SnSi₂Ge₃ (Imm2), (010) slab, 18.2 Å thick hydrogen-passivated film by PBE0@PBE => CBM depth below vacuum 3.06 eV